tetratantalum hafnium pentacarbide (HfTa₄C₅) [C2/m, monoclinic], (100) surface plane, 9.1-Å-thick slab by DFT-PBEsol => mean density of states in a window of roughly ±0.2 eV centred on E_F 0.437 states/eV per atom
C2 Hf1 Ti1 [R-3m, rhombohedral] by DFT (LDA) => mean density of states in a window of roughly ±0.2 eV centred on E_F 0.150 states/eV per atom